Computed values

Task: estimate the HSE06 hybrid DFT result for B6CaO12Sr2 [R-3].
Answer: computed electronic band gap 6.82 eV

Q: What does HSE06 hybrid DFT give for ordered CoPTe0.625Se0.375 [P1] (-1% isotropic strain within the (001) plane)?
A: The computed electronic band gap is 1.10 eV.

Q: What does DFT (PBEsol) give for CdPb6S8Sn [P2/m]?
A: The computed electronic band gap is 0.00 eV.

Task: estimate the TM result for Co2Si6Ti [P-3m1] (-1% isotropic strain within the (11-20) plane).
Answer: computed electronic band gap 0.00 eV

Q: What does optB86b-vdW give for AsNiTa2 [P2_1/m]?
A: The computed electronic band gap is 0.00 eV.

Task: estimate the B3LYP result for Rb2NaFeBr6 [Immm] (spins up-up-down).
Answer: computed electronic band gap 2.46 eV

Task: estimate the MS-PBEl result for STaTe3Zr [P3m1].
Answer: computed electronic band gap 0.00 eV

Q: What does DD-r²SCANH give for BaO8Se2Tl2 [R-3m] (sheared by +1.8% between the [0001] and [11-20] axes)?
A: The computed electronic band gap is 6.89 eV.